First-principles data

compound, space group, method, result, experimental value
hexagonal NbSSe, "P6₃mc, hexagonal", PBE+D3(BJ), calculated density 5.613 g/cm3; mean nearest-neighbour distance 2.508 Å; a 3.364 Å; cell length c 12.31 Å; avg. NN distance at the Nb site (6 neighbors) 2.532 Å, -
tetragonal SrPbTi₂O₆, "I4̄2m, tetragonal", r2SCAN, calculated density 6.674 g/cm3; mean nearest-neighbour distance 2.111 Å; a 5.548 Å; cell length c 7.866 Å; avg. NN distance at the Ti site (6 neighbors) 1.966 Å, -
orthorhombic NbW₂Ge₆, "C222, orthorhombic", PBEsol, calculated density 10.87 g/cm3; mean nearest-neighbour distance 2.628 Å; a 4.871 Å; unit-cell edge length b 8.384 Å; cell length c 6.707 Å; avg. NN distance at the Ge site (10 neighbors) 2.737 Å, -
TaMoS4, P-6m2, rev-vdW-DF2, calculated density 6.027 g/cm3; mean nearest-neighbour distance 2.443 Å; a 3.245 Å; cell length c 12.24 Å; avg. NN distance at the S site (3 neighbors) 2.443 Å, -
CuAu-ordered Ga₀.₅In₀.₅Sb, -, PBE, calculated density 5.351 g/cm3; mean nearest-neighbour distance 2.754 Å; a 4.540 Å; cell length c 6.444 Å; avg. NN distance at the In site (4 neighbors) 2.847 Å, -
hexagonal close-packed zirconium, -, PBEsol, calculated density 6.739 g/cm3; mean nearest-neighbour distance 3.151 Å; a 3.185 Å; cell length c 5.119 Å; avg. NN distance at the Zr site (12 neighbors) 3.168 Å, "density 6.52 g/cm³ (α, hcp, 293 K), a = 3.23, c = 5.15 Å (α, hcp, phase stable below 840 C)"
rhombohedral ordered Sn₀.₅Ge₀.₅S, "R3̄m, rhombohedral", PBE, calculated density 4.736 g/cm3; mean nearest-neighbour distance 2.786 Å; a 3.978 Å; cell length c 19.61 Å; avg. NN distance at the S site (6 neighbors) 2.820 Å, -
cubic CoNi₃W₈, "Pm3̄m, cubic", PBE, calculated density 14.67 g/cm3; mean nearest-neighbour distance 2.494 Å; a 5.779 Å; avg. NN distance at the W site (4 neighbors) 2.503 Å, -